First-principles data

Q: What does optPBE-vdW give for AgAuZnGeTe₄ (space group I4̄, no. 82) (superlattice, 1/1 stacking)?
A: The calculated band gap is 0.00 eV.

Task: estimate the revTPSS result for Lu₂SbAs (space group R3̄m, no. 166).
Answer: calculated band gap 0.00 eV

Q: What does DFT-PBEsol give for Cd₂In₂BiSbSe₂ (space group Pm, no. 6) (superlattice, 2/2 stacking)?
A: The calculated band gap is 0.00 eV.

Q: What does DFT-HSE06 give for Rb₂MnCl₄ (rubidium tetrachloromanganate(II)) (space group I4/mmm, no. 139) (remark: not the ground state)?
A: The calculated band gap is 3.92 eV.

Task: estimate the DFT-HSE06 result for MgHfZr (space group P2/m, no. 10) (superlattice, 1/1 stacking).
Answer: calculated band gap 0.00 eV

Q: What does DFT-PBEsol give for LiMgIr4Sn4 (space group Pmm2) (1 + 1 superlattice)?
A: The calculated band gap is 0.00 eV.

Task: estimate the DFT-HSE06 result for Ca2AgMg (space group P21/m).
Answer: calculated band gap 0.00 eV

When TiRu (B2, Pm-3m) is measured, the band gap is 0 eV (a metal, no gap).
Q: What does PBEsol+DMFT give for TiRu (space group P4/nmm)?
A: The calculated band gap is 0.00 eV.